DFT results

1. Fe3GaSn2 [#191], (0001)-oriented surface: RPBE DFT (RPBE) adsorption energy for H* -0.758 eV, CO adsorption energy (RPBE) -1.66 eV, RPBE adsorption energy of H relative to that of CO 0.90 eV
2. Pt3V2 [#139], (0 0 1)-oriented surface: RPBE DFT (RPBE) adsorption energy for H* 0.07 eV, DFT (RPBE) adsorption energy for S* -0.887 eV, ΔE_H* − ΔE_S* (RPBE) 0.96 eV
3. BCoFe [#69], (1 3 1)-oriented surface: RPBE DFT (RPBE) adsorption energy for H* -0.50 eV, DFT (RPBE) adsorption energy for N* -0.28 eV, ΔE_H* − ΔE_N* (RPBE) -0.222 eV
4. Al3Cu2Sr [#191], (10-10)-oriented surface: RPBE DFT (RPBE) adsorption energy for H* -0.40 eV, OH adsorption energy (RPBE) -1.58 eV, RPBE adsorption energy of H relative to that of OH 1.18 eV
5. La2PdCu5 [Cmcm]: RPBE DFT (RPBE) adsorption energy for H* -0.44 eV
6. AlPd4Si [#62]: RPBE DFT (RPBE) adsorption energy for H* -0.43 eV, DFT (RPBE) adsorption energy for S* -1.057 eV, ΔE_H* − ΔE_S* (RPBE) 0.63 eV
7. Na2Sb4Tl [#55], (1 0 0)-oriented surface: RPBE (remark: relaxed again to a volume 9% larger than its try's) DFT (RPBE) adsorption energy for H* 0.25 eV, OH adsorption energy (RPBE) 0.03 eV, RPBE adsorption energy of H relative to that of OH 0.22 eV
8. Ca2Au3Ga5 [Ibam], (101) surface: RPBE DFT (RPBE) adsorption energy for H* 0.21 eV, OH adsorption energy (RPBE) -0.52 eV, RPBE adsorption energy of H relative to that of OH 0.73 eV
9. Cu3InTe4 [P-4m2], (102) surface: RPBE (remark: relaxed again to a volume 9% larger than its try's) DFT (RPBE) adsorption energy for H* -0.19 eV
10. NPTi3 [#63], (1 3 0)-oriented surface: RPBE DFT (RPBE) adsorption energy for H* -1.11 eV, OH adsorption energy (RPBE) -1.863 eV, RPBE adsorption energy of H relative to that of OH 0.75 eV
11. BiPt3SbSe2 [#12], (0 0 1)-oriented surface: RPBE DFT (RPBE) adsorption energy for H* 0.04 eV
12. AlCoFe6 [#166], (10-11)-oriented surface, slab: large: RPBE DFT (RPBE) adsorption energy for H* -0.551 eV, CO adsorption energy (RPBE) -1.61 eV, RPBE adsorption energy of H relative to that of CO 1.06 eV
13. CoO3Te [#62], (0 0 1)-oriented surface: RPBE DFT (RPBE) adsorption energy for H* 0.54 eV, OOH adsorption energy (RPBE) 3.893 eV, RPBE adsorption energy of H relative to that of OOH -3.35 eV
14. L12 CrPt3, (1 1 1)-oriented surface: RPBE DFT (RPBE) adsorption energy for H* -0.41 eV, DFT (RPBE) adsorption energy for S* -1.495 eV, ΔE_H* − ΔE_S* (RPBE) 1.09 eV
15. Ga3Ti5 [#193], (11-22)-oriented surface: RPBE DFT (RPBE) adsorption energy for H* -1.089 eV
16. Cu2Nb3 [#139], (0 0 1)-oriented surface: RPBE DFT (RPBE) adsorption energy for H* -0.44 eV, DFT (RPBE) adsorption energy for N* -1.25 eV, ΔE_H* − ΔE_N* (RPBE) 0.807 eV
17. SrNiGe [Pnma], (001) surface: RPBE DFT (RPBE) adsorption energy for H* -0.08 eV, CO adsorption energy (RPBE) -0.733 eV, RPBE adsorption energy of H relative to that of CO 0.65 eV
18. Ag8In4Sr [#139], (1 0 1)-oriented surface: RPBE (remark: relaxed again to a volume 9% larger than its try's) DFT (RPBE) adsorption energy for H* 0.17 eV
19. BaGa2Mg5 [#71]: RPBE DFT (RPBE) adsorption energy for H* -0.34 eV
20. Cu4Ga4Sc3 [#71], (1 2 1)-oriented surface: RPBE DFT (RPBE) adsorption energy for H* -0.463 eV
21. Heusler InNi2Zr, (1 1 0)-oriented surface: RPBE DFT (RPBE) adsorption energy for H* -0.67 eV, OH adsorption energy (RPBE) -1.24 eV, RPBE adsorption energy of H relative to that of OH 0.57 eV
22. AsCuIn2Te2 [#119], (0 0 1)-oriented surface: RPBE (remark: relaxed again to a volume 9% larger than its try's) DFT (RPBE) adsorption energy for H* 1.33 eV
23. TeTh2Zn2 [#166]: RPBE DFT (RPBE) adsorption energy for H* -0.58 eV
24. Mg3Te4Zn [#121], (1 0 2)-oriented surface: RPBE DFT (RPBE) adsorption energy for H* 1.56 eV